Computed values

We ran r2SCAN+U on BaYbCo4O7 (space group Cc) and found that its μ_0M_s is 0.13 T.

We ran r2SCAN+U on Cd5V3O(PO4)6 (space group C2/c) and found that its μ_0M_s is 0.074 T.

When BaSr2BiO6 (space group P2_1/c) is calculated with r2SCAN, the μ_0M_s is 0.068 T and the Fermi-level spin polarization is -97 %.

When Co3Pd2Ga8 (space group Cmmm) is calculated with r2SCAN, the μ_0M_s is 0.005 T and the Fermi-level spin polarization is -13 %.

We ran r2SCAN on Ba4InO (space group I4_1/a) and found that its μ_0M_s is 0.040 T and its Fermi-level spin polarization is 90 %.

We ran r2SCAN on YSc2In (space group P4/mmm) and found that its μ_0M_s is 0.21 T and its Fermi-level spin polarization is 73 %.

We ran r2SCAN on Co2FeRhSe6 (space group R3) and found that its μ_0M_s is 0.057 T and its Fermi-level spin polarization is -50 %.

We ran r2SCAN on Am3Si2B6O16 (space group P-1) and found that its μ_0M_s is 0.85 T.

We ran r2SCAN+U on Mn2NbV3O12 (space group C2/m) and found that its μ_0M_s is 0.56 T.

When KAmHfZrO6 (space group Cm) is calculated with r2SCAN, the μ_0M_s is 0.50 T.

When Cs3Sb2 (space group C2/c) is calculated with r2SCAN+rVV10, the μ_0M_s is 0.048 T and the Fermi-level spin polarization is -99 %.

We ran r2SCAN on CaNbO3 (space group R-3c) and found that its μ_0M_s is 0.032 T and its Fermi-level spin polarization is 9 %.

When YbRhF6 (space group Fm-3m) is calculated with r2SCAN, the μ_0M_s is 0.084 T.

When Ce4AmO10 (space group I4/mmm) is calculated with r2SCAN, the μ_0M_s is 0.29 T and the Fermi-level spin polarization is 100 %.

When K4InNp3S8 (space group R-3m) is calculated with r2SCAN+rVV10, the μ_0M_s is 0.33 T and the Fermi-level spin polarization is 81 %.

When BaFeSi4O10 (space group P4/nmm) is calculated with r2SCAN+U, the μ_0M_s is 0.20 T.

When NaCeAuSe3 (space group P21/m) is calculated with r2SCAN+rVV10, the μ_0M_s is 0.019 T and the Fermi-level spin polarization is 89 %.

When C18H28CuN6O10 (space group P-1) is calculated with r2SCAN+rVV10, the μ_0M_s is 0.021 T.

We ran r2SCAN on CrIrPt2 (space group P4/mmm) and found that its μ_0M_s is 0.51 T and its Fermi-level spin polarization is 54 %.

When Hf2FeCo (space group P4/mmm) is calculated with r2SCAN, the μ_0M_s is 0.22 T and the Fermi-level spin polarization is 55 %.

When Fe3RhPt12 (space group P4/mmm) is calculated with r2SCAN, the μ_0M_s is 0.051 T and the Fermi-level spin polarization is -4 %.

We ran r2SCAN on CrMnFeSb (space group F-43m) and found that its μ_0M_s is 0.40 T and its Fermi-level spin polarization is 96 %.

We ran r2SCAN+rVV10 on K2Pu2Br7 (space group Cmmm) and found that its μ_0M_s is 0.33 T and its Fermi-level spin polarization is 100 %.

When Sc6In2C (space group Fm-3m) is calculated with r2SCAN, the μ_0M_s is 0.084 T and the Fermi-level spin polarization is 29 %.